DFT results

Formula  Space group  Theory  Binding energy of the lowest zero-momentum exciton [eV]  Energy of the first bright exciton [eV]  Refractive index at λ = 589 nm from the Bethe–Salpeter equation
MgHfO3  R-3  HSE06+BSE  0.997  5.880  2.030
CuGaCl3Br  No. 1  HSE06+BSE  0.791  2.964  1.981